Simulation summary

r2SCAN+rVV10 shifted to the HSE06 gap gives C8H19ClGaN (space group P-1) a 589 nm refractive index for polarization 57° off the c-axis of 1.62, a RI at 589 nm (vibration direction 31° from b) of 1.65 and a 589 nm refractive index for polarization 34° off the c-axis of 1.67.
r2SCAN+rVV10 shifted to the HSE06 gap predicts that RbLa2CuSe4 (space group Cmcm) has a refractive index for 589 nm light polarised parallel to the a-axis of 2.68, an index of refraction for b-polarized light (589 nm) of 2.57 and a refractive index along the c axis at 589 nm of 2.76.
r2SCAN+U shifted to the HSE06 gap predicts that NdDyCr2O8 (space group F222) has a refractive index for 589 nm light polarised parallel to the a-axis of 2.60, an index of refraction for b-polarized light (589 nm) of 2.39 and a refractive index along the c axis at 589 nm of 2.42.
r2SCAN shifted to the HSE06 gap gives Li5CoN2Br (space group P4/mmm) an index of refraction at 589 nm for light polarized perpendicular to the c-axis of 2.03 and a refractive index along the c axis at 589 nm of 2.29.
r2SCAN+U shifted to the HSE06 gap gives CoAsO4 (space group I41md) an index of refraction at 589 nm for light polarized perpendicular to the c-axis of 2.26 and a refractive index along the c axis at 589 nm of 2.44.
r2SCAN+rVV10 shifted to the HSE06 gap predicts that Zr3Br4Cl2 (space group P3m1) has an index of refraction at 589 nm for light polarized perpendicular to the c-axis of 5.19 and a refractive index along the c axis at 589 nm of 2.52.
r2SCAN shifted to the HSE06 gap predicts that Ba2Gd(BO3)2Cl (space group P21/m) has a 589 nm refractive index for polarization 37° off the c-axis of 1.73, an index of refraction for b-polarized light (589 nm) of 1.79 and a real part of the refractive index at 589 nm with the electric field 31° off the a axis of 1.80.
r2SCAN shifted to the HSE06 gap gives NaCr5Se8 (space group C2/m) a 589 nm refractive index for polarization 19° off the c-axis of 2.68, an index of refraction for b-polarized light (589 nm) of 3.24 and a real part of the refractive index at 589 nm with the electric field 36° off the a axis of 3.62.
r2SCAN shifted to the HSE06 gap predicts that K2BaOsO4 (space group I-4m2) has an index of refraction at 589 nm for light polarized perpendicular to the c-axis of 2.17 and a refractive index along the c axis at 589 nm of 1.95.
r2SCAN+rVV10 shifted to the HSE06 gap predicts that C6H8N2S4 (space group P21/c) has a refractive index at 589 nm for light polarized nearly perpendicular to the ab plane of 1.90, a real part of the refractive index at 589 nm with the electric field 3° off the a axis of 2.06 and an index of refraction for b-polarized light (589 nm) of 2.17.
r2SCAN+rVV10 shifted to the HSE06 gap gives NaCuNpTe3 (space group Cmcm) a refractive index for 589 nm light polarised parallel to the a-axis of 3.45, an index of refraction for b-polarized light (589 nm) of 2.97 and a refractive index along the c axis at 589 nm of 3.01.
r2SCAN+rVV10 shifted to the HSE06 gap gives C12H8Br2N2O2 (space group P21/c) an index of refraction for b-polarized light (589 nm) of 1.75, a refractive index at 589 nm normal to the ab plane of 2.03 and a refractive index for 589 nm light polarised parallel to the a-axis of 2.20.
r2SCAN+U shifted to the HSE06 gap gives α-Sr2CrO4 (space group I4/mmm) an index of refraction at 589 nm for light polarized perpendicular to the c-axis of 2.24 and a refractive index along the c axis at 589 nm of 2.31.
r2SCAN+rVV10 shifted to the HSE06 gap gives TbBiBr6 (space group C2) a refractive index at 589 nm normal to the ab plane of 2.12, a refractive index for 589 nm light polarised parallel to the a-axis of 2.18 and an index of refraction for b-polarized light (589 nm) of 2.19.
r2SCAN shifted to the HSE06 gap+SOC predicts that C4H4Br4O4Pb3 (space group Pbcn) has a refractive index for 589 nm light polarised parallel to the a-axis of 2.26, an index of refraction for b-polarized light (589 nm) of 2.26 and a refractive index along the c axis at 589 nm of 2.29.
r2SCAN+rVV10 shifted to the HSE06 gap predicts that C10H8N4 (space group P-1) has a real part of the refractive index at 589 nm with the electric field 25° off the a axis of 1.51, a RI at 589 nm (vibration direction 35° from b) of 1.93 and a 589 nm refractive index for polarization 28° off the c-axis of 2.29.
r2SCAN+rVV10 shifted to the HSE06 gap predicts that Rb4TlI5 (space group Immm) has a refractive index for 589 nm light polarised parallel to the a-axis of 1.88, an index of refraction for b-polarized light (589 nm) of 1.90 and a refractive index along the c axis at 589 nm of 1.87.
r2SCAN+U shifted to the HSE06 gap gives LiMn2TiO6 (space group P1) a real part of the refractive index at 589 nm with the electric field 47° off the a axis of 2.68, a real part of the refractive index at 589 nm with the electric field 46° off the a axis of 2.73 and a RI at 589 nm (vibration direction 15° from b) of 2.89.
r2SCAN shifted to the HSE06 gap gives K2Hg3F8 (space group C2/m) a n(589 nm) nearly ⊥ bc of 1.53, a 589 nm refractive index for polarization 6° off the c-axis of 1.56 and an index of refraction for b-polarized light (589 nm) of 1.57.
r2SCAN+rVV10 shifted to the HSE06 gap predicts that CsThS2F (space group P21/m) has a refractive index for 589 nm light polarised parallel to the a-axis of 1.92, a refractive index at 589 nm normal to the ab plane of 2.06 and an index of refraction for b-polarized light (589 nm) of 2.19.
r2SCAN+rVV10 shifted to the HSE06 gap predicts that K2MgP2S6 (space group P21/c) has a refractive index at 589 nm for light polarized nearly perpendicular to the ab plane of 2.04, an index of refraction for b-polarized light (589 nm) of 2.16 and a real part of the refractive index at 589 nm with the electric field 8° off the a axis of 2.24.
r2SCAN shifted to the HSE06 gap+SOC gives SrPbSiS4 (space group P21/m) an index of refraction for b-polarized light (589 nm) of 2.59, a 589 nm refractive index for polarization 32° off the c-axis of 2.66 and a real part of the refractive index at 589 nm with the electric field 13° off the a axis of 2.69.
r2SCAN shifted to the HSE06 gap gives TlHPO3 (space group P21/c) a 589 nm refractive index for polarization 45° off the c-axis of 1.85, an index of refraction for b-polarized light (589 nm) of 1.85 and a real part of the refractive index at 589 nm with the electric field 40° off the a axis of 1.86.
r2SCAN shifted to the HSE06 gap predicts that PbMgNpO6 (space group P-31c) has an index of refraction at 589 nm for light polarized perpendicular to the c-axis of 2.32 and a refractive index along the c axis at 589 nm of 2.23.